compound	symmetry	system	functional	remark	result
dried amorphous SiO2, with strained, exposed Si and 1.4 free OH per nm²	-	C atom (in C3H7Cl2Si; bonded to 2 H and 2 C) of reacted Si(nPr)Cl3 (split into C3H7Cl2Si (on O) and Cl (on Si)), coverage 0.69 per nm²	r²SCAN+rVV10	one small patch, and a learned potential made the glass; the surface is metastable, as it has a lower form; other products may be lower	carbon–hydrogen bond length 1.09 Å; C-C bond length (min) 1.52 Å; maximum bond distance r_max(C–C) 1.53 Å; vertical position with respect to the top non-H surface atom prior to adsorption 3.1 Å
clean (110) surface of RuAl	-	surface Al atom (bonded to 6 Ru and 4 Al, and to I and Hf of the adsorbate; 0.1 Å below the adsorbate-free surface's top heavy atom; one of 2 alike) beside intact adsorbed HfI4, 1.00 nm⁻² coverage	r²SCAN+rVV10	partly dissociated, with a bond stretched by over 18%	shortest Al-Ru bond distance 2.48 Å; d_max(Al–Ru) 2.61 Å; Al-Al bond length (min) 2.83 Å; maximum bond distance r_max(Al–Al) 2.99 Å; interatomic distance of the Al-I bond (substrate to adsorbate) 2.84 Å; interatomic distance of the Al-Hf bond (substrate to adsorbate) 2.97 Å
gas-phase dissociation InMe2(NHMe) → InMe2 + NHMe	-	-	ωB97M-V//ωB97X-D3(BJ)	not checked against measurements	BDE(0 K) 2.94 eV
bcc Mo(110)/C40 NbSi2(0001) interface	-	bottom-to-top order, 11:4 surface-cell match, maximum strain 2.4%, 11° twist between close-packed rows of successive crystals	DFT-r2SCAN	this method missed its lab check; an idealized interface	work of adhesion between the lower Mo and the upper NbSi2 4.25 J/m²
amorphous indium zinc oxide with an atomic In:Zn ratio of 5:1	-	O atom (bonded to 3 In and 1 Zn; 2.45 Å from the defect) at an O vacancy (charge +2; the missing O was bonded to 4 In and 1 Zn; nearest metals Zn at 2.2 Å, In at 2.5 Å, In at 2.6 Å, In at 2.7 Å and In at 2.8 Å)	DFT-r2SCAN	not checked against measurements; a learned potential made the glass; without the cell's charged background, about 0.2 eV higher per unit of positive charge; with the core hole its sign may differ	O 1s BE shift (initial state only) vs. mean O BE of the defect-free film 0.18 eV; defect-induced initial-state shift in the O 1s binding energy of the same atom 0.53 eV
gas-phase dissociative electron attachment e⁻ + SiEt(NMe2)3 → Si(NMe2)3 + C2H5⁻	-	-	ωB97M-V//ωB97X-D3(BJ)	not checked against measurements	thermochemical threshold at 0 K 4.08 eV
gas-phase ion-pair formation e⁻ + SnH3Ph → SnH3⁻ + Ph⁺ + e⁻	-	-	PBE0-D3(BJ)//ωB97X-D3(BJ)	not checked against measurements	thermochemical threshold at 0 K 9.61 eV
gas-phase reaction AlH2(N(CH3)2) → AlH2(CH3NCH2) + H	-	-	r²SCAN-D4//PBE0-D3(BJ)	not checked against measurements	molar enthalpy of reaction at 298 K 356.9 kJ/mol
clean Cu(111)	-	tetrakis(dimethylamido)hafnium adsorbed on a full inhibitor layer of 1,3-dimethylimidazol-2-ylidene (bound by IMe → C5H7N2* + ½ H2; 3.4 per nm²), slab cell with a surface area of 1.48 nm²	transition-state theory on optB88-vdW//r²SCAN+rVV10	not checked against measurements; with estimated vibrations	kB T² d ln k_des/dT for molecular desorption at 250 °C 0.82 eV; 150 °C rate constant for desorption as the intact molecule, as log10(k/s⁻¹) 9.3; 250 °C rate constant for desorption as the intact molecule, as log10(k/s⁻¹) 11.2; 350 °C rate constant for desorption as the intact molecule, as log10(k/s⁻¹) 12.4
gas-phase reaction HfBr4 → HfBr3 + Br	-	-	a collision-limit estimate on PBE0-D3(BJ) with Lindemann falloff	not checked against measurements	upper-limit log10 k (k in s⁻¹) at 300 °C with 100 Pa of N2 as bath gas -22.1
monoclinic ZrO2	P21/c	Ti on Zr's site next to a vacancy of Zr, in the lowest form on its migration path	DFT-r2SCAN	a rival form or path lies close; an unsure charge correction; not checked against measurements	relaxation volume in charge state -4 with the Fermi level at the valence band maximum 8.4 Å^3; relaxation volume at charge -4, Fermi level at the bottom of the conduction band 8.0 Å^3
the gas-phase dissociation IrMeCl → IrCl + CH3	-	-	B2GP-PLYP-D3(BJ)//ωB97X-D3(BJ)	not checked against measurements; a ground state's spin is unsure	BDE(0 K) 2.68 eV
bare W(110)	-	reaction MoO2Cl2 → MoO2Cl* + Cl* at a full inhibitor layer of butylphosphonic acid (bound by BuPO3H2 → PC4H10O3* + ½ H2; 5.4 per nm²), 1.48 nm² cell	r²SCAN+rVV10	not checked against measurements; an inhibitor lifts off the surface, over an unknown barrier; from a constrained structure, not a true saddle; includes a rearrangement of the surface; the inhibitors move aside, over an unknown barrier; the top may be a constrained point on the way into the layer	ETS − E(separated reactants) 0.53 eV
clean (111) surface of Cu2O	-	reaction Cu* + Htfac(g) → Cu vacancy holding 1 H + Cu(tfac)(g) (tfac = trifluoroacetylacetonate) at a top Cu atom (originally bonded to 1 O), A = 1.24 nm² per surface cell	rev-vdW-DF2//r²SCAN+rVV10	r2SCAN+rVV10 missed its lab check on which materials etch; its electronic state is in doubt	ΔE_overall per atom removed 1.47 eV
reaction Si(CH3)(N(CH3)2)* → SiN(CH3)2* + CH3* on Mo(110)	-	-	r²SCAN+rVV10//rev-vdW-DF2	the same calculation in rev-vdW-DF2 missed its lab check	forward activation barrier from the adsorbed reactant 0.92 eV
SiH3N(CH3)2(a) → SiH2N(CH3)2(a) + H(a) on the (110) face of CsCl-prototype RuSi terminated by both Ru and Si	-	-	harmonic transition-state theory on r²SCAN+rVV10//rev-vdW-DF2	the same calculation in rev-vdW-DF2 missed its lab check on barriers; the saddle has no imaginary mode on a rigid slab; it probably has a faster way to split	log10(k1/s⁻¹), forward step, T = 200 °C 11.6; log10(k1/s⁻¹), forward step, T = 300 °C 11.9; log10(k1/s⁻¹), forward step, T = 400 °C 12.1; log10 of the reverse rate coefficient in s⁻¹ per surface site at 300 °C, for unit coverages of the reacting species 11.1; log10 of the reactive sticking probability at 300 °C 0.0
CH3CHCH2 on CH3C-precovered Rh(111) (4.0 CH3C/nm²)	-	lateral cell area: 1.01 nm²	rev-vdW-DF2	-	smallest bond length between C of the adsorbate and Rh of the surface 2.17 Å; max. C-H bond length (adsorbate) 1.11 Å; longest C–C bond in the adsorbed species 1.51 Å
Lu-substituted wurtzite GaN (16.7% cation-site substitution)	-	(0001) layer, +1% biaxial strain, one quasi-random Ga40Lu8N48 structure, lowest polarization-inversion path found with no constraint on the path, 48 formula units	r²SCAN+rVV10	not checked against measurements	ferroelectric switching barrier 95.3 meV per formula unit
Ru substituting for Sc at the Σ5 (210)[001] symmetric tilt grain boundary in L12 Al3Sc	-	0.89 solute atoms per nm²	r²SCAN + Landauer transport	this method missed its lab check on pure metals' clean boundaries; may not be converged; the boundary changed form in its last relaxation	solute-induced increase in specific grain boundary resistance 0.33 fΩ m²; areal resistance 1.87 fΩ m²; electron reflection coefficient R (mean) 51.9 %; conductance per area from the Landauer formula 0.2772 ×10¹⁵ S/m²
transition state in the aqueous oxidation of the Ge-H bond of GeH(GeH3)2-H (a cluster model of germanium) by H2O2	-	2 further explicit waters, etchant at 1 mol/L, one-step oxidation; at this point: Ge-O forms, H-O forms, Ge-H breaks, O-O breaks and 3 H transfers	B3LYP-D4/C-PCM	-	length of the Ge–H bond to the leaving group 1.667 Å; imaginary frequency (absolute value) 853 cm-1; r(Ge–O, forming) 2.959 Å; angle between the forming bond and the leaving-group bond 8 deg
body-centered cubic W(110) covered by a thin melt-quenched SiC overlayer	-	layer areal density 44 atoms/nm², average of 2 samples, 114 Å² in-plane cell	r²SCAN + Boltzmann transport	this method missed its lab check; a learned potential made the layer	drift-momentum loss fraction 1 − p on electron scattering (specular = 0) 0.657; ⟨Δρ·d⟩ per surface, average over current directions, thick film 9.55 μΩ cm nm; one surface's contribution to (ρ − ρ0)d in a thick film with current along [001] 12.49 μΩ cm nm; one surface's contribution to (ρ − ρ0)d in a thick film with current along [1-10] 6.62 μΩ cm nm
gas-phase reaction InMe2(iPr) → InMe2 + iPr	-	-	a collision-limit estimate on ωB97M-V//PBE0-D3(BJ)	not checked against measurements	upper bound on log10(k∞/s⁻¹) at 200 °C -5.9; upper bound on log10(k∞/s⁻¹) at 300 °C -1.6; upper bound on log10(k∞/s⁻¹) at 400 °C 1.5
the gas-phase oxidative addition RhCl3 + HCl → RhHCl4	-	-	ωB97M-V//ωB97X-D3(BJ)	this method missed its lab check on activation energies; a ground state's spin is unsure	enthalpic barrier at 298 K from infinitely separated reactants along the triplet reaction path 109.0 kJ/mol
amorphous InGaZnO4 with 6.9 OH per nm²	-	reaction [C4H9S]* + MoO2Cl2 → Cl* + [C4H9S]MoO2Cl at a full inhibitor layer of butanethiol (bound by BuSH + OH* → C4H9S* + H2O; 5.2 per nm²), less one molecule per cell,, 1.16 nm² cell, gas at 10 Pa	transition-state theory on rev-vdW-DF2//r²SCAN+rVV10	not checked against measurements; an unconfirmed saddle; one patch of a glass that a learned potential made; the separated products may be too high; the slab has a lower form; with estimated vibrations	log₁₀ of the net reaction rate per surface site (s⁻¹) at 250 °C, side reactions ignored 1.7; log₁₀ of the net reaction rate per surface site (s⁻¹) at 400 °C, side reactions ignored 1.3; log₁₀ of the net reaction rate per surface site (s⁻¹) at 550 °C, side reactions ignored 1.1